DFT results

Na3Ag2F5 [Immm], +1% uniaxial strain along [001]; PBE; longest distance from Na to its first shell of neighbours 2.434 Å; mean transverse strain -0.371 %
Li$_{2}$NaKSe$_{2}$ [#99], biaxial ε$_{∥}$ = +2%, (001) plane; PBE (remark: doubtful); longest distance from Na to its first shell of neighbours 3.878 Å
NaLaHf2O6 [Amm2]; PBE; longest distance from Na to its first shell of neighbours 2.507 Å
Na$_{2}$H$_{3}$CO$_{4}$F [#11], biaxial ε$_{∥}$ = -1%, (010) plane; r²SCAN; longest distance from Na to its first shell of neighbours 2.451 Å; strain normal to the (010) plane 0.688 %
orthorhombic Na3ScAs2 [Cmmm]; PBEsol; longest distance from Na to its first shell of neighbours 2.954 Å
Ag$_{3}$Na$_{2}$Cl$_{5}$ [#12], biaxial ε$_{∥}$ = -2%, (100) plane; PBEsol; longest distance from Na to its first shell of neighbours 2.810 Å; strain normal to the (100) plane 2.559 %
T1-phase NbNaO$_{3}$, biaxial ε$_{∥}$ = -1.5%, (001) plane; PBEsol; longest distance from Na to its first shell of neighbours 2.863 Å; strain normal to the (001) plane 0.727 %
thenardite (Na2SO4) [Fddd]; LDA; longest distance from Na to its first shell of neighbours 2.451 Å
MgNaF$_{3}$ [#62]; PBEsol; longest distance from Na to its first shell of neighbours 2.699 Å
Li$_{2}$NaF$_{3}$ [#71], at 1.5 gigapascals; PBEsol; longest distance from Na to its first shell of neighbours 2.214 Å; change in volume -2.348 %
AgNaH$_{2}$O$_{2}$ [#18], uniaxially strained by +2% along [100]; PBEsol; longest distance from Na to its first shell of neighbours 2.327 Å; mean transverse strain -0.647 %
MnFeNaO$_{4}$ [#74], uniaxially strained by +1.5% along [001]; PBE; longest distance from Na to its first shell of neighbours 2.177 Å; mean transverse strain -0.642 %